{"formula": "CoTa5", "sg": "C2/m, #12", "xc": "HSE", "remark": "doubtful: it includes the strain energy of another functional's geometry", "ΔEf [eV atom⁻¹]": 0.06}
{"formula": "Sn3GeRuP4", "sg": "P1, #1", "xc": "PET-OMat-S (machine-learned potential)", "ΔEf [eV atom⁻¹]": -0.14}
{"formula": "InScKCsO4", "sg": "P-1, #2", "xc": "SevenNet-l3i5 (machine-learned potential)", "ΔEf [eV atom⁻¹]": -2.05}
{"formula": "Rh2CaB2", "sg": "Fddd, #70", "xc": "MACE-MPA-0 (machine-learned potential)", "ΔEf [eV atom⁻¹]": -0.62}
{"formula": "In2ScLu3F14", "sg": "Imm2, #44", "xc": "r²SCAN", "ΔEf [eV atom⁻¹]": -3.83}
{"formula": "ordered Cd0.5Hg0.5Se0.5Te0.5", "sg": "Pmc21, #26", "xc": "PET-OMat-S (machine-learned potential)", "ΔEf [eV atom⁻¹]": -0.35}
{"formula": "AsP3", "sg": "Cm, #8", "xc": "HSE06+D3(BJ)", "remark": "doubtful: it includes the strain energy of another functional's geometry", "ΔEf [eV atom⁻¹]": 0.11}
{"formula": "ordered Hf0.2Ti0.8N", "sg": "I4/mmm, #139", "xc": "TM", "remark": "doubtful: it includes the strain energy of another functional's geometry", "ΔEf [eV atom⁻¹]": -1.83}
{"formula": "ordered BaMg0.75Zn0.25Ge", "sg": "Imm2, #44", "xc": "GGA-PBEsol", "ΔEf [eV atom⁻¹]": -0.47}
{"formula": "Ni12In2AlGa", "sg": "I4/mmm", "xc": "GGA-PBEsol", "ΔEf [eV atom⁻¹]": -0.23}
{"formula": "Sc2FeCo3", "sg": "P63/mmc", "xc": "PET-OMat-S (machine-learned potential)", "ΔEf [eV atom⁻¹]": -0.33}
{"formula": "IrTiSc", "sg": "Pnma, #62", "xc": "GGA-PBEsol", "ΔEf [eV atom⁻¹]": -0.76}